Relaxed structures from a DFT study of these cases:
- atomic O on the W(100) surface; 1.2 O atoms/nm²
- subsurface interstitial O under the W(100) surface; 1.2 O atoms/nm²
- inward diffusion of O at the W(100) surface; 1.2 O atoms/nm²
- outward diffusion of O at the W(100) surface; 1.2 O atoms/nm²
- the transition state for diffusion of O into the W(100) surface; 1.2 O atoms/nm²

They can include metastable forms, forms that only their symmetry keeps from distorting, and reference structures, such as a clean host or a free molecule. Many lattices were held, and may come from another functional. Learned potentials proposed many of the starting structures, and made any amorphous part.

A slab (1 O and 56 W atoms), relaxed in rev-vdW-DF2 with the first 16 atoms held:
57
Lattice="8.9724 0 0 0 8.9724 0 0 0 23" pbc="T T F"
W 2.243 0 5.5
W 6.729 0 5.5
W 0 2.243 5.5
W 4.486 2.243 5.5
W 2.243 4.486 5.5
W 6.729 4.486 5.5
W 0 6.729 5.5
W 4.486 6.729 5.5
W 0 0 7.086
W 4.486 0 7.086
W 2.243 2.243 7.086
W 6.729 2.243 7.086
W 0 4.486 7.086
W 4.486 4.486 7.086
W 2.243 6.729 7.086
W 6.729 6.729 7.086
W 2.245 0 8.663
W 6.731 0.002 8.66
W 4.484 2.243 8.663
W 8.971 2.245 8.663
W 2.245 4.486 8.663
W 6.731 4.484 8.663
W 4.485 6.729 8.662
W 8.97 6.727 8.66
W 0.001 0.002 10.246
W 4.487 0.001 10.249
W 2.242 6.728 10.249
W 6.728 6.728 10.246
W 2.241 2.243 10.256
W 6.728 2.245 10.252
W 0.002 4.484 10.252
W 4.488 4.486 10.256
W 2.257 0.001 11.822
W 4.473 2.244 11.822
W 8.955 2.236 11.832
W 2.257 4.485 11.822
W 6.746 4.493 11.832
W 4.472 6.728 11.822
W 8.96 6.734 11.805
W 6.741 8.967 11.805
W 4.52 0.003 13.424
W 2.186 2.246 13.436
W 6.709 2.238 13.412
W 0.02 4.492 13.412
W 4.543 4.483 13.436
W 2.209 6.726 13.424
W 6.696 6.747 13.414
W 0.033 8.954 13.414
W 2.469 0.003 14.89
W 6.954 0.008 14.864
W 4.227 2.218 14.884
W 2.502 4.51 14.884
W 4.26 6.725 14.89
W 8.748 6.722 14.864
W 8.715 2.266 15.013
W 6.985 4.465 15.013
O 7.852 3.367 16.369

A slab (1 O and 56 W atoms), relaxed in rev-vdW-DF2 with the first 16 atoms held:
57
Lattice="8.9724 0 0 0 8.9724 0 0 0 23" pbc="T T F"
W 2.243 0 5.5
W 6.729 0 5.5
W 0 2.243 5.5
W 4.486 2.243 5.5
W 2.243 4.486 5.5
W 6.729 4.486 5.5
W 0 6.729 5.5
W 4.486 6.729 5.5
W 0 0 7.086
W 4.486 0 7.086
W 2.243 2.243 7.086
W 6.729 2.243 7.086
W 0 4.486 7.086
W 4.486 4.486 7.086
W 2.243 6.729 7.086
W 6.729 6.729 7.086
W 2.252 0 8.663
W 6.72 0 8.663
W 4.486 2.244 8.671
W 0 2.252 8.663
W 2.244 4.486 8.671
W 6.729 4.486 8.671
W 0 6.72 8.663
W 4.486 6.729 8.671
W 0.001 0 10.094
W 4.486 0 10.273
W 2.243 2.243 10.272
W 6.73 2.243 10.272
W 0 4.486 10.272
W 4.486 4.486 10.274
W 2.242 6.73 10.272
W 6.73 6.73 10.272
W 4.486 2.263 11.841
W 2.264 4.486 11.841
W 6.709 4.486 11.842
W 4.486 6.709 11.841
W 2.252 0.001 11.863
W 6.721 -0.001 11.862
W 0.001 2.252 11.862
W -0.001 6.721 11.862
O 8.968 8.97 12.149
W 4.487 0 13.363
W 0.001 4.487 13.363
W 2.236 2.236 13.504
W 6.737 2.234 13.503
W 4.486 4.486 13.525
W 2.234 6.738 13.503
W 6.736 6.737 13.506
W 0.001 0.001 14.164
W 4.487 2.13 14.891
W 2.134 4.49 14.889
W 6.848 4.48 14.892
W 4.48 6.844 14.892
W 2.476 0.002 14.984
W 8.971 2.476 14.984
W 8.969 6.499 14.984
W 6.5 8.97 14.983

A slab (1 O and 56 W atoms), relaxed in rev-vdW-DF2 with the first 16 atoms held:
57
Lattice="8.9724 0 0 0 8.9724 0 0 0 23" pbc="T T F"
W 2.243 0 5.5
W 6.729 0 5.5
W 0 2.243 5.5
W 4.486 2.243 5.5
W 2.243 4.486 5.5
W 6.729 4.486 5.5
W 0 6.729 5.5
W 4.486 6.729 5.5
W 0 0 7.086
W 4.486 0 7.086
W 2.243 2.243 7.086
W 6.729 2.243 7.086
W 0 4.486 7.086
W 4.486 4.486 7.086
W 2.243 6.729 7.086
W 6.729 6.729 7.086
W 2.246 0.003 8.653
W 4.485 2.245 8.661
W 8.97 2.24 8.652
W 2.246 4.483 8.661
W 6.727 4.484 8.653
W 4.489 6.731 8.652
W 8.97 6.732 8.661
W 6.731 8.971 8.661
W 4.489 0.002 10.239
W 6.727 2.241 10.239
W 8.964 4.478 10.24
W 2.251 6.737 10.24
W 2.238 2.246 10.252
W 4.483 4.492 10.253
W 6.732 6.723 10.252
W 0.006 8.969 10.252
W 6.729 0 11.821
W 4.487 2.242 11.822
W 8.948 2.258 11.808
W 2.223 4.506 11.805
W 6.744 4.461 11.809
W 0.02 6.709 11.804
W 4.471 6.754 11.809
W 2.268 8.957 11.809
O 1.122 5.608 13.257
W 4.521 0.033 13.428
W 6.697 2.208 13.428
W 2.221 2.262 13.408
W 4.466 4.508 13.41
W 6.749 6.707 13.409
W 0.022 8.953 13.409
W 8.746 4.259 13.674
W 2.469 6.957 13.676
W 2.335 0.215 14.93
W 8.891 2.03 14.928
W 6.515 4.393 14.929
W 4.7 6.812 14.928
W 6.643 0.087 15.063
W 4.573 2.157 15.063
W 2.754 3.97 15.186
W 8.46 7.243 15.184

A slab (1 O and 56 W atoms), relaxed in rev-vdW-DF2 with the first 16 atoms held:
57
Lattice="8.9724 0 0 0 8.9724 0 0 0 23" pbc="T T F"
W 2.243 0 5.5
W 6.729 0 5.5
W 0 2.243 5.5
W 4.486 2.243 5.5
W 2.243 4.486 5.5
W 6.729 4.486 5.5
W 0 6.729 5.5
W 4.486 6.729 5.5
W 0 0 7.086
W 4.486 0 7.086
W 2.243 2.243 7.086
W 6.729 2.243 7.086
W 0 4.486 7.086
W 4.486 4.486 7.086
W 2.243 6.729 7.086
W 6.729 6.729 7.086
W 2.237 0.006 8.664
W 0.006 2.237 8.664
W 4.488 2.248 8.662
W 2.25 4.488 8.661
W 6.746 4.473 8.656
W 4.469 6.742 8.656
W 8.965 6.728 8.661
W 6.727 8.968 8.662
W 4.474 4.474 10.224
W 6.741 6.741 10.223
W 4.477 0.025 10.257
W 6.738 2.218 10.257
W 2.25 2.252 10.263
W 0.035 4.475 10.254
W 2.208 6.74 10.254
W 8.966 8.963 10.263
O 5.608 5.608 11.605
W 2.211 0.049 11.843
W 0.032 2.194 11.843
W 4.487 2.257 11.857
W 6.985 4.266 11.91
W 2.276 4.502 11.861
W 8.939 6.714 11.861
W 4.231 6.949 11.91
W 6.728 8.959 11.857
W 0.03 0.001 13.459
W 4.504 0.061 13.492
W 2.213 2.242 13.459
W 6.711 2.182 13.492
W 0.1 4.453 13.507
W 4.523 4.488 13.501
W 6.692 6.728 13.501
W 2.143 6.762 13.507
W 2.457 0.045 14.95
W 8.758 2.198 14.949
W 6.99 4.412 14.927
W 2.519 4.484 14.945
W 8.695 6.732 14.945
W 4.225 6.804 14.927
W 6.956 8.882 14.95
W 4.259 2.333 14.95

A slab (1 O and 56 W atoms), relaxed in rev-vdW-DF2 with the first 16 atoms held:
57
Lattice="8.9724 0 0 0 8.9724 0 0 0 23" pbc="T T F"
W 2.243 0 5.5
W 6.729 0 5.5
W 0 2.243 5.5
W 4.486 2.243 5.5
W 2.243 4.486 5.5
W 6.729 4.486 5.5
W 0 6.729 5.5
W 4.486 6.729 5.5
W 0 0 7.086
W 4.486 0 7.086
W 2.243 2.243 7.086
W 6.729 2.243 7.086
W 0 4.486 7.086
W 4.486 4.486 7.086
W 2.243 6.729 7.086
W 6.729 6.729 7.086
W 4.507 2.267 8.535
W 8.934 2.244 8.665
W 2.237 4.49 8.673
W 6.726 4.481 8.683
W 4.488 6.691 8.667
W 8.966 6.724 8.679
W 2.208 8.933 8.659
W 6.736 8.964 8.671
O 3.88 1.632 10.312
W 2.062 2.341 10.28
W 6.747 2.254 10.287
W 4.5 4.509 10.295
W 8.952 4.508 10.278
W 2.236 6.726 10.277
W 6.751 6.705 10.282
W 4.591 8.79 10.279
W 0.001 8.963 10.276
W 8.916 2.244 11.878
W 2.26 4.491 11.879
W 6.743 4.483 11.878
W 4.475 6.69 11.89
W 8.956 6.729 11.859
W 2.225 8.933 11.887
W 6.748 8.971 11.878
W 4.506 2.3 12.072
W 0.041 0 13.471
W 6.719 2.247 13.527
W 2.17 2.25 13.484
W 0.04 4.493 13.471
W 4.542 4.512 13.544
W 2.202 6.733 13.474
W 6.705 6.727 13.477
W 4.532 8.957 13.487
W 2.494 0.008 14.964
W 4.181 2.242 14.988
W 8.767 2.237 14.964
W 2.469 4.486 14.966
W 7.017 4.502 14.979
W 8.738 6.734 14.951
W 4.213 6.754 14.975
W 6.991 8.958 14.962

A slab (1 O and 56 W atoms), relaxed in rev-vdW-DF2 with the first 16 atoms held:
57
Lattice="8.9724 0 0 0 8.9724 0 0 0 23" pbc="T T F"
W 2.243 0 5.5
W 6.729 0 5.5
W 0 2.243 5.5
W 4.486 2.243 5.5
W 2.243 4.486 5.5
W 6.729 4.486 5.5
W 0 6.729 5.5
W 4.486 6.729 5.5
W 0 0 7.086
W 4.486 0 7.086
W 2.243 2.243 7.086
W 6.729 2.243 7.086
W 0 4.486 7.086
W 4.486 4.486 7.086
W 2.243 6.729 7.086
W 6.729 6.729 7.086
W 6.728 -0.001 8.667
W -0.001 2.24 8.651
W 4.487 2.24 8.657
W 2.243 4.489 8.657
W 6.73 4.489 8.651
W 0.001 6.73 8.666
W 4.486 6.731 8.662
W 2.243 8.971 8.662
W 2.242 2.239 10.237
W 6.727 2.241 10.245
W 0.002 4.489 10.245
W 4.487 4.49 10.237
W 2.24 6.733 10.251
W 6.734 6.737 10.266
W 4.489 8.969 10.251
W 8.968 8.965 10.266
W 2.225 0.013 11.822
W 0.007 2.217 11.773
W 4.476 2.238 11.809
W 2.253 4.491 11.81
W 6.722 4.512 11.773
W 4.504 6.716 11.822
W 6.745 0.005 11.855
W 8.957 6.724 11.854
W 2.213 2.253 13.409
W 6.734 2.31 13.391
W 8.968 4.419 13.391
W 4.517 4.476 13.409
W 2.226 6.748 13.397
W 4.503 8.954 13.397
W 0.014 0.012 13.499
W 6.714 6.717 13.498
W 8.954 2.207 14.846
W 6.746 4.523 14.846
W 2.457 0.131 14.905
W 6.555 0.363 14.948
W 4.333 2.123 14.917
W 2.396 4.607 14.917
W 0.172 6.366 14.948
W 4.273 6.597 14.904
O 7.852 7.852 15.242

A slab (1 O and 56 W atoms), relaxed in rev-vdW-DF2 with the first 16 atoms held:
57
Lattice="8.9724 0 0 0 8.9724 0 0 0 23" pbc="T T F"
W 2.243 0 5.5
W 6.729 0 5.5
W 0 2.243 5.5
W 4.486 2.243 5.5
W 2.243 4.486 5.5
W 6.729 4.486 5.5
W 0 6.729 5.5
W 4.486 6.729 5.5
W 0 0 7.086
W 4.486 0 7.086
W 2.243 2.243 7.086
W 6.729 2.243 7.086
W 0 4.486 7.086
W 4.486 4.486 7.086
W 2.243 6.729 7.086
W 6.729 6.729 7.086
W 2.252 0 8.665
W 6.718 0 8.66
W 4.486 2.244 8.672
W 0 2.253 8.662
W 2.246 4.486 8.671
W 6.731 4.486 8.671
W 0 6.719 8.662
W 4.486 6.728 8.672
W 8.97 0 10.093
W 4.487 0 10.277
W 2.242 2.241 10.273
W 6.73 2.244 10.274
W 0.002 4.486 10.275
W 4.49 4.486 10.271
W 2.242 6.732 10.273
W 6.729 6.729 10.274
W 4.485 2.258 11.843
W 2.269 4.486 11.838
W 6.726 4.486 11.845
W 4.486 6.716 11.844
W 6.717 0 11.856
W 8.961 2.255 11.862
W 8.961 6.717 11.86
W 2.252 8.971 11.87
O 0.015 0 12.138
W 4.501 0.002 13.386
W 0.016 4.489 13.387
W 2.215 2.246 13.497
W 6.73 2.222 13.515
W 4.514 4.487 13.486
W 2.214 6.725 13.498
W 6.731 6.748 13.515
W 0.022 0.003 14.146
W 4.342 2.193 14.904
W 2.345 4.478 14.894
W 6.895 4.476 14.905
W 4.348 6.797 14.904
W 8.932 2.459 14.983
W 8.935 6.522 14.982
W 2.525 8.971 14.991
W 6.57 8.97 14.967

A slab (1 O and 56 W atoms), relaxed in rev-vdW-DF2 with the first 16 atoms held:
57
Lattice="8.9724 0 0 0 8.9724 0 0 0 23" pbc="T T F"
W 2.243 0 5.5
W 6.729 0 5.5
W 0 2.243 5.5
W 4.486 2.243 5.5
W 2.243 4.486 5.5
W 6.729 4.486 5.5
W 0 6.729 5.5
W 4.486 6.729 5.5
W 0 0 7.086
W 4.486 0 7.086
W 2.243 2.243 7.086
W 6.729 2.243 7.086
W 0 4.486 7.086
W 4.486 4.486 7.086
W 2.243 6.729 7.086
W 6.729 6.729 7.086
W 2.253 0.004 8.664
W 6.729 0.002 8.657
W 0.002 2.244 8.661
W 4.491 2.248 8.669
W 2.244 4.488 8.665
W 6.724 4.479 8.666
W 4.481 6.731 8.659
W 8.965 6.719 8.655
W 4.514 0.012 10.247
W 8.966 0.013 10.198
W 8.968 4.455 10.247
W 2.241 6.729 10.234
W 6.698 6.725 10.239
W 6.736 2.242 10.271
W 2.248 2.265 10.256
W 4.485 4.489 10.256
W 6.782 0.012 11.846
W 2.31 0.102 11.795
W 4.496 2.267 11.842
W 2.254 4.506 11.85
W 6.728 4.473 11.832
W 4.45 6.734 11.828
W 8.85 6.655 11.753
W 8.966 2.2 11.868
O 0.905 8.029 12.743
W 4.501 0.014 13.387
W 0.007 4.531 13.411
W 4.536 4.503 13.441
W 6.748 2.218 13.496
W 2.194 2.262 13.48
W 2.244 6.714 13.516
W 6.675 6.78 13.462
W 8.928 0.078 14.138
W 4.298 2.285 14.937
W 6.851 4.469 14.945
W 6.547 0.033 14.975
W 8.925 2.517 14.99
W 2.515 4.471 14.958
W 4.292 6.739 14.97
W 2.659 0.104 15.082
W 8.552 6.485 15.126
